DFT results

When Ba6Mg6In4GaGe [P-62m, no. 189] is calculated with PET-MAD-S 1.6 (machine-learned potential), the bulk elastic modulus is 28 GPa.